Calculated properties

When a (103)-oriented SrCu2Si2 surface (I4/mmm) is calculated with DFT (r2SCAN), the surface energy is 1.00 J/m2.
When a (107)-oriented Re2Al surface (I4/mmm) is calculated with RPBE, the surface energy is 2.68 J/m2.
We ran DFT (r2SCAN) on a (201)-oriented Cu12Sb3AsS16 surface (Amm2) and found that its surface energy is 0.33 J/m2.
We ran r2SCAN+rVV10 on a (102)-oriented BeAl2SiN4 surface (I-42m) and found that its surface energy is 2.80 J/m2.
We ran r2SCAN+rVV10 on a (001)-oriented Cu2CdGeSe3S surface (Cm) and found that its surface energy is 0.46 J/m2.
When a (001)-oriented Y17InIr6O36 surface (P1) is calculated with DFT (r2SCAN), the surface energy is 1.31 J/m2.
When a (310)-oriented β-Ag2MoO4 surface is calculated with r2SCAN+U+rVV10, the surface energy is 0.66 J/m2.
We ran r2SCAN+rVV10 on a (20-1)-oriented SbTe16Se7O56 surface (Cm) and found that its surface energy is 0.38 J/m2.